First-principles data

With r²SCAN, we obtain for a Ga atom (with a share of the trapped electrons; neighbours O at 1.93, 1.98 and 1.98 Å; nearest metal In at 2.66 Å; 1.83 Å from the defect) at an O vacancy (charge 0; the missing O was bonded to 1 In and 2 Ga; nearest metals In at 1.8 Å, Ga at 1.8 Å, Ga at 3.0 Å, Ga at 3.1 Å and Ga at 3.5 Å) in amorphous InGaO_x (In/Ga = 1/5) (remark: not checked against measurements; a learned potential made the glass; with the core hole its sign may differ) an initial-state Ga 1s binding-energy shift (relative to its element's mean in the defect-free film) of 0.55 eV and an initial-state Ga 1s binding-energy shift (relative to the same atom without the defect) of -0.22 eV.